Compound  Symmetry  Functional  Mixing enthalpy with respect to P63mc HgTe and P63mc CdTe [meV/atom]
Cd2HgTe3  Cmc21, orthorhombic  DFT (PBEsol)  3.660